Simulation summary

Y2CuAl3 in P63/mmc, (10-10) surface, 14.3 Å film
functional: BEEF-vdW
remark: doubtful: it includes the strain energy of another functional's geometry
surface energy: 1.36 J/m²

SrMgAg in P4/nmm, (100) surface, 11.3 Å film
functional: GGA-PBEsol
surface energy: 0.68 J/m²

GeS2 in Fdd2, (010) surface, 20.7 Å film
functional: HISS
remark: doubtful: it includes the strain energy of another functional's geometry
surface energy: 0.29 J/m²

B2 ScPt in Pm3̄m, (110)-oriented surface, film thickness 6.9 Å
functional: r2SCAN+SOC
remark: doubtful: it includes the strain energy of another functional's geometry
surface energy: 1.28 J/m²